DFT results

Task: estimate the r²SCAN result for tetragonal MgHf2Au3 (P4/mmm, no. 123) (at p = 10 GPa).
Answer: lowest optical-branch frequency at the BZ center (negative for an imaginary mode) 61.97 1/cm

Task: estimate the MACE-MPA-0+D3(BJ) (machine-learned potential) result for monoclinic AlSbSe3 (C2/m, no. 12).
Answer: lowest optical-branch frequency at the BZ center (negative for an imaginary mode) 31.40 1/cm

Q: What does HSEsol give for CoRh3Sn8 (P422)?
A: The electronic DOS in a window of about ±0.4 eV centered on the Fermi energy is 0.302 states/eV per atom.

Q: What does PBEsol give for rhombohedral Cd2AlBiO6 (R3, no. 146)?
A: The calculated minimum direct energy gap is 0.349 eV.

Q: What does LDA give for trigonal CsGeSb (P3m1, no. 156)?
A: The cell volume per atom is 33.4 Å3/atom.

Q: What does WC give for Mn2IrGe (P4/mmm) (remark: doubtful: the result may owe much to the strain of another method's geometry)?
A: The electronic DOS in a window of about ±0.2 eV centered on the Fermi energy is 0.699 states/eV per atom, the ⟨vF⟩ is 2.665 10⁵ m/s, the spin polarization near the Fermi level is -23.00 % and the largest on-site spin moment is 2.652 μ_B.

Task: estimate the rev-vdW-DF2 result for monoclinic silver metaborate (C2/m, no. 12) (remark: without LO-TO splitting).
Answer: highest-frequency Γ mode without LO–TO splitting 1207 1/cm

Task: estimate the GLLB-SC result for tetragonal SnGeSi4 (I-4m2, no. 119).
Answer: electron band mass 0.26 m0

Q: What does PBEsol give for tetragonal LaPtSi (I41md, no. 109) ((001)-plane biaxial strain: -1%)?
A: The cell volume per atom is 21.4 Å3/atom.

Q: What does HSE06 give for orthorhombic CsRbTe2 (Pmc21, no. 26) ((001)-plane biaxial strain: -2%)?
A: The a is 4.891 angstrom, the b-axis lattice constant is 6.080 angstrom, the cell length c is 11.62 angstrom, the crystallographic density Dx is 4.551 g/cc, the avg. NN distance rNN is 3.266 angstrom and the shortest Rb–neighbor distance in the first coordination shell is 3.695 angstrom.

Q: What does PBEsol give for orthorhombic TaW3N4 (Amm2, no. 38)?
A: The electron-phonon resistivity at 300 K is 30.4 μΩ cm.

Task: estimate the PBEsol result for tetragonal Y6Pd2LiZn3 (I4mm, no. 107).
Answer: bulk modulus K 68 GPa